## SiSn (P63/mmc)
revPBE results
remark: doubtful
structural energy difference relative to the Cm form: 60.13 meV atom⁻¹